Computed values

Crystal	Case	Theory	Ionization potential (IP) [eV]
(10-11) ilmenite-type NaMnCl3 surface	10.8 Å thick film	HSE03	6.81